Computed values

At the HISS level, SrMgGe(0 0 1) surface (space group Pnma, orthorhombic) (film thickness 16.9 Å) shows an electron affinity of 1.99 eV.

According to r2SCAN+SOC, Mg3ScZr2 (space group C2/m) has a DOS within ~0.4 eV of E_F of 0.872 states/eV per atom.

At the r2SCAN+rVV10 level, HfCoAl(10-10) surface (space group P-62m, hexagonal) (film thickness 5.9 Å) (remark: doubtful) shows a DOS within ~0.2 eV of E_F of 0.887 states/eV per atom.

At the r2SCAN+rVV10 level, Co3NiSi8 (space group P4/mmm) shows a DOS within ~0.4 eV of E_F of 0.260 states/eV per atom.

According to BEEF-vdW, Ti2C(1 0 0) surface (space group Pnma, orthorhombic) (film thickness 14.9 Å) (remark: doubtful: it includes the strain energy of another functional's geometry) has a surface energy γ of 2.58 J m-2.

At the PET-OMAD-S (machine-learned potential) level, a neutral vacancy on the Al sublattice in AuCu2AlS4 (space group I-42m, tetragonal) (32-atom host supercell, chemical potentials taken from the elemental phases) shows a formation energy E_f of 4.16 eV.

At the r2SCAN+rVV10 level, a Bi dopant on a Pb site in PbZnSe2 (space group P6_3mc, hexagonal) (1 out of 8) (remark: doubtful) shows a substitution energy of 1.13 eV.

According to r2SCAN-L, a Cd dopant on an Au site in Hf3Ir2Au3 (space group P-62m, hexagonal) (1 out of 9) (remark: doubtful) has a DOS within ~0.4 eV of E_F of 0.486 states/eV per atom.

At the vdW-DF2 level, L21 TiCo2Si(1 1 0) surface (film thickness 4.0 Å) shows a DOS within ~0.2 eV of E_F of 0.925 states/eV per atom and a largest atomic spin magnetic moment of 0.000 Bohr magnetons.

According to PBEsol, a neutral Pd-on-Bi antisite defect in Pd3Bi2S2 (space group I2_13, cubic) (28-atom supercell) has a DOS within ~0.4 eV of E_F of 0.338 states/eV per atom.

At the LDA level, Ti2Fe4AlGa (space group Pmma) shows a DOS within ~0.4 eV of E_F of 1.075 states/eV per atom, a spin polarization P close to the Fermi level of -23.22 % and a largest atomic spin magnetic moment of 0.529 Bohr magnetons.

According to PBEsol+D3(BJ), a (001) film of RbAgS3 (about 10 Å thick (on the ordered crystal's own axes), with Te for the outermost S) has a valence band maximum below the vacuum level of 4.77 eV.

At the HLE17 level, HfTi2Si2 (space group P4/mbm, tetragonal) shows a DOS within ~0.4 eV of E_F of 0.787 states/eV per atom.

According to HSE06, Hf8Sn (space group I4/mmm) has a DOS within ~0.2 eV of E_F of 0.706 states/eV per atom.

At the r2SCAN level, GdCuO2 (space group R-3m) shows a bulk modulus K of 123 GPa.

At the HSE06 level, KAuTe2 (space group P4/mbm, tetragonal) shows a calculated bandgap energy of 1.33 eV.

According to r2SCAN+rVV10, neutral interstitial Zn in CsCdZn3As3 (space group Pmm2, orthorhombic) (32-atom host supercell, chemical potentials taken from the elemental phases) has a formation energy E_f of 2.08 eV.

According to PBEsol, a neutral Y vacancy (site 1 of 2) in Y3Pd12Ag (space group P4/mmm) (32-atom cell) has a DOS within ~0.4 eV of E_F of 0.864 states/eV per atom.

At the HSE12s level, ordered HgSe0.5Te0.5(0 1 0) surface (space group Pmn2_1, orthorhombic) (film thickness 9.0 Å) shows a valence band maximum below the vacuum level of 5.55 eV.

According to HSE06, a Ti dopant on a Sc site in Ra2ScSbO6 (space group Fm-3m, cubic) (1 out of 4) (remark: doubtful: it includes the strain energy of another functional's geometry) has a substitution energy of 3.19 eV.

According to optB88-vdW, the (100) surface of Sr2TeH2 (space group I4/mmm) (12.3 Å film) has an electron affinity of 1.21 eV.

According to WC, a neutral H interstitial in CrAl8 (space group I4/mmm) (27-atom cell) has a DOS within ~0.4 eV of E_F of 0.508 states/eV per atom, a spin polarization P close to the Fermi level of -2.50 %, a net spin magnetisation per cell of 7.669 Bohr magnetons and a largest atomic spin magnetic moment of 2.212 Bohr magnetons.

At the PBEsol level, a neutral Cu interstitial defect in Ga6PAs5 (space group C2, monoclinic) (36-atom host supercell, chemical potentials taken from the elemental phases) shows a formation energy E_f of 1.93 eV.

At the LDA level, a free-standing 2D crystal of NbMo4SSe9 (space group Cm, monoclinic) (1L nanosheet) shows a DOS within ~0.2 eV of E_F of 0.451 states/eV per atom.